[TM] BaSr2Fe2PbO9 (space group P-3m1) (remark: doubtful: it includes the strain energy of another functional's geometry): energy relative to the composition-weighted average of Ba₃Fe₂PbO₉ and Sr₃Fe₂PbO₉ in their P-3m1 forms = 7.557 meV per atom